DFT results

Q: What does HSE06@PBE give for potassium iodide (KI) (space group Fm-3m, No. 225)?
A: The calculated Eg (direct) is 4.943 eV.
When it is measured, the band gap is 6.3 eV (direct).

Task: estimate the r2SCAN result for antifluorite diberyllium carbide (under 15 GPa pressure).
Answer: calculated Eg (direct) 4.749 eV

Task: estimate the LDA result for rock-salt thallous chloride.
Answer: calculated Eg (direct) 1.761 eV
Experiment gives TlCl (Pm-3m) a smallest direct gap of 3.42 eV.

Q: What does GLLB-SC give for alpha-gallium(III) nitride?
A: The calculated Eg (direct) is 3.216 eV.
When GaN (P63mc) is measured, the band gap is 3.44 eV (direct).

Q: What does GW (G0W0 from PBE) give for rock-salt potassium hydride?
A: The calculated Eg (direct) is 5.949 eV.

Q: What does HSE06@PBE give for InB3N4 (space group P-43m) (-0.75% biaxial strain in the (001) plane)?
A: The calculated Eg (direct) is 4.649 eV.

Task: estimate the PBEsol result for CaMg₂As₂ (space group P-3m1, No. 164) (under 2 GPa pressure).
Answer: calculated Eg (direct) 1.741 eV

Task: estimate the revPBE+D3 result for cubic K3Bi (space group Fm-3m).
Answer: calculated Eg (direct) 0.451 eV